Q: What does PBE0-D3(BJ) give for gaseous SeH(CF3)?
A: The interatomic distance between the central selenium atom and the hydrogen atom of the ligand is 1.465 Å, the interatomic distance between the central selenium atom and the carbon atom of the ligand is 1.957 Å, the IAO atomic charge at the Se centre is 0.01 e and the QTAIM charge on the central Se is 0.28 e.